| Crystal | Symmetry | Case | Theory | Remark | Result |
|---|---|---|---|---|---|
| amorphous oxide with a metal composition of In:Ga:Zn = 1:3:2 | - | O atom (bonded to 1 In and 3 Zn; 3.31 Å from the defect) at an O vacancy holding one H (charge -1; as H on metal; the missing O was bonded to 2 In, 1 Ga and 1 Zn; nearest metals Ga at 1.8 Å, In at 1.9 Å, Zn at 2.6 Å, In at 3.0 Å and Ga at 3.6 Å) | LAK on r2SCAN geometries | such values missed their lab check; a learned potential made the glass; it may ionize in a larger cell; metals trap two of the electrons, and in HSE06 such forms are almost never as stable as charge +1 | nuclear quadrupole coupling constant C_Q of ¹⁷O -3.02 MHz |
| gaseous SiH2F2 | - | 10 Pa in 100 Pa N2 | unimolecular rate theory on r2SCAN-D4//PBE0-D3(BJ) | the same calculation in ωB97M-V missed its lab check on main-group rates | log10 of the total rate of unimolecular breakdown in one step, in s⁻¹, at 100 °C -33.9; log10 of the total rate of unimolecular breakdown in one step, in s⁻¹, at 200 °C -23.9; log10 of the total rate of unimolecular breakdown in one step, in s⁻¹, at 300 °C -17.4; log10 of the total rate of unimolecular breakdown in one step, in s⁻¹, at 400 °C -12.8 |
| a-TiO2 slab with 4.1 surface OH per nm² | - | reaction OH* + EtOH → OEt* + H2O (EtOH = ethanol), 1.46 nm² surface unit cell | HSE06-D3(BJ)//r2SCAN+rVV10 | r2SCAN+rVV10 missed its lab check on barriers; a lower path may exist; one patch of a glass that a learned potential made; the saddle may be that of another motion | ETS − EIS, with the adsorbed state as initial state (IS) 0.65 eV; apparent activation energy relative to the separated reactants -0.53 eV |
| an isolated pair of neutral In and Te atoms | - | lowest electronic state found, relative to the separate atoms | scalar-relativistic Hartree-Fock | not checked against measurements | interaction energy at a separation of 2.4 Å -0.899 eV |
| bare W(110) | - | inhibitor layer of 1,2,4-triazole (bound by triazole → C2H3N3*), 1.48 nm² cell, 0.7 molecules per nm² | r2SCAN+rVV10 | sensitive to the site | van der Waals surface coverage 0.18; diameter of the widest gap between adsorbed molecules 9.0 Å; mean thickness of the molecular layer, from the surface to each molecule's top atom 2.9 Å |
| Si(001)-2×1 surface with a single subsurface C atom beneath the reactive site, otherwise clean | - | reaction SiH2* → SiH* + H* (decomposition of an adsorbed fragment; the group's H moves to a surface Si atom that is bonded to its site) bridging neighbouring atoms of two dimers in one row (Si and Si), surface cell area 2.36 nm² | r2SCAN+rVV10 | a state with two lone dangling bonds may have a lower, spin-polarized form | ZPE contribution to the reaction energy ΔE -0.02 eV |
| purple plague (AuAl2) | Fm-3m | cleavage on the (111) plane, cubic fluorite phase | r²SCAN | this method missed its lab check; leaves out plastic flow and lattice trapping | Griffith fracture toughness K_Ic 0.57 MPa m^0.5 |
| fluorine-functionalized amorphous Al2O3 at a coverage of 7.2 F/nm² | - | aniline adsorbed, 1.11 nm² surface unit cell | r2SCAN+rVV10 | includes a rearrangement of the surface; one patch of a glass that a learned potential made; the slab has a lower form | μ_cell(after adsorption) − μ_cell(before adsorption), positive for the positive end outward 0.45 e Å; ZPE correction to E_ads 0.10 eV; harmonic adsorption entropy at 250 °C and 1 bar -193 J/(mol K) |
| SnO2 (P42/mnm) with P on 4.17% of the Sn sites (1.1×10²¹ cm⁻³) | - | periodic array of neutral dopants, at the undoped r2SCAN lattice, no spin-orbit coupling | r²SCAN | not checked against measurements | dopant-induced energy shift of the lowest-lying state split from the valence-band edge -0.308 eV; VBM spectral weight (lowest split component) 10 %; valence band edge shift due to doping (second split component from the bottom) 0.108 eV; spectral weight (SW) of the second lowest of the levels split from the top of the valence band 86 % |
| a-SiO2 slab with 4.1 surface OH per nm² | - | reaction O-H* + HfCl4 → O-HfCl3* + HCl at a full inhibitor layer of pivalic acid (bound by tBuCOOH + OH* → C5H9O2* + H2O; 2.8 per nm²), 1.45 nm² supercell, gas pressure 10 Pa | transition-state theory on ωB97M-V//r2SCAN+rVV10 | not checked against measurements; one patch of a glass that a learned potential made; the slab has a lower form; with estimated vibrations | log10 of the net rate per site in s⁻¹ at 150 °C, for this reaction in the absence of competing ones 4.0; log10 of the net rate per site in s⁻¹ at 250 °C, for this reaction in the absence of competing ones 4.1; log10 of the net rate per site in s⁻¹ at 350 °C, for this reaction in the absence of competing ones 3.8 |
| ClF + O channel of gas-phase ClOF dissociation | - | - | r2SCAN-D4//ωB97X-D3(BJ) | not checked against measurements | BDE(0 K) 2.04 eV |
| otherwise bare Ge(001)-(2×1) | - | reaction SiH2Cl* → SiH2* + Cl* (decomposition of an adsorbed fragment; the group's Cl moves to a surface Ge atom that is bonded to its site, and its Si atom bonds to a surface Ge atom that is bonded to its site) at neighbouring atoms of two dimers in one row (Ge-SiH2Cl and Ge-Cl), surface cell area 2.56 nm² | transition-state theory on r2SCAN+rVV10 | this method missed its lab check on barriers | log10[k(300 °C)/s⁻¹] 6.4; log10[k(400 °C)/s⁻¹] 7.3; log10[k(500 °C)/s⁻¹] 8.0 |
| the gas-phase dissociative ionization e⁻ + NbO(NH2)3 → NbO(NH2)2 + NH2⁺ + 2 e⁻ | - | - | ωB97M-V//ωB97X-D3(BJ) | not checked against measurements; a structure keeps a stray imaginary mode | Eth (thermochemical, 0 K) 15.11 eV |
| gaseous triphenylbismuth (BiPh3) | - | Bi atom (bonded to 3 C), molecule in isolation | r2SCAN on r2SCAN+rVV10 geometries | - | atoms-in-molecules (AIM) charge on Bi in the ground state 0.97 e; Bi Bader charge (core-hole state, incl. hole charge) 1.16 e |
| ZrVP | Pnma | at the r2SCAN equilibrium geometry, lattice constants ordered b < a < c | LAK | - | ballistic-limit conductance per cross-sectional area, current crossing the (111) plane 0.309 ×10¹⁵ S/m² |
| aqueous-phase Si–C bond cleavage by H2O in a Si(OH)2F-CH3 cluster model of low-k organosilicate glass | - | alternative associative route rather than the lowest found, in neat water with 3 additional explicit waters | ωB97M-V/SMD//B3LYP-D4 | this method missed its lab check | Gibbs free energy barrier at 25 °C (largest rise from the reactants or any preceding minimum) 186.7 kJ mol⁻¹ |
| a bilayer of α-In2Se3 (fourfold side up) on α-In2Se3 (fourfold side down) sliding from AbBcA BaCcB to AbBcA CbAaC stacking | - | at +2% biaxial strain, sites lettered from the bottom, anions in capitals | optB86b-vdW | not checked against measurements; sensitive to the choice of valence shells; a change to the β form may be easier than sliding | sliding energy barrier 27.70 meV per unit cell; barrier height per unit area along the sliding path 1.877 meV/Å^2 |
| the gas-phase reaction Ta(OMe)5 + NH3 → Ta(NH2)(OMe)4 + MeOH | - | - | ωB97M(2)//PBE0-D3(BJ) | not checked against measurements; the saddle lies below the separated products; the barrier from the reactants' complex may be much higher | enthalpy of activation at 298 K (one step, relative to separated reactants) 11.7 kJ mol⁻¹ |
| interstitial O at the (8 -9 1 5)/(4 -3 -1 -15) asymmetric grain boundary (86°) of hcp Ru | - | site at rank 120 of 143 in descending stability according to a machine-learned interatomic potential, solute atoms per area 0.97 nm⁻² | LAK + Landauer transport | the same calculation in r2SCAN missed its lab check on pure metals' clean boundaries; the solute changed the boundary's structure | solute-induced increase in specific grain boundary resistance 0.040 fΩ m²; specific resistance 0.862 fΩ m²; average electron reflection coefficient, incident from the (8 -9 1 5) grain 55.7 %; average electron reflection coefficient, incident from the (4 -3 -1 -15) grain 61.5 %; Landauer conductance per unit cross-sectional area 0.6802 ×10¹⁵ S/m² |
| near-interface O vacancy with added NH, for a-HfO2 on a-InGaZn4O7 | - | z = 0.6 Å into amorphous InGaZn4O7, with z = 0 at interface 1 | HSE06 | one site in one model; the passivant doesn't stay bonded at the defect | net magnetic moment (spin only) in charge state +4 0.00 μ_B |
| gaseous C2F3 | - | name: trifluorovinyl radical | ωB97X-D3(BJ) | - | minimum bond length d_min(C–F) 1.304 Å; max. C-F bond distance 1.325 Å; C-C internuclear distance 1.312 Å |
| clean NiSi(010) (Pnma setting, b the shortest axis) | - | B atom (bonded to 3 Cl, and to Si of the surface) of intact adsorbed BCl3, adsorbate coverage of 0.89 per nm² | PBEsol ΔSCF on r2SCAN+rVV10 geometries | its lab check passed, but had no case like this; the thin slab distorts; the surface is metastable, as it has a lower form; at best metastable, as a reacted form is lower | B 1s core-level binding energy (CLBE, Fermi-level reference, aligned to one measured peak) 191.49 eV |
| otherwise clean Si(001)-(2×1) with all first-layer atoms being Ge | - | reaction PH2* → PH* + H* (decomposition of an adsorbed fragment; the group's H moves to a surface Ge atom that is two bonds from its site, and its P atom bonds to a surface Ge atom that is two bonds from its site) at the two atoms of one dimer (Ge-PH2 and Ge-H), surface cell area 2.36 nm² | rev-vdW-DF2//r2SCAN+rVV10 | not checked against measurements; a state with two lone dangling bonds may have a lower, spin-polarized form | reaction energy 0.66 eV |
| zincblende gallium arsenide | F-43m | N_As-O_As pair, charge +1, atom: O with 3 Ga at 2.01 to 2.02 Å, part of the defect | HSE06 ΔSCF on r2SCAN geometries | such values missed their lab check; one k-point can split like atoms by about 0.3 eV | O 1s core-level shift with respect to O_As in the +1 charge state -0.04 eV |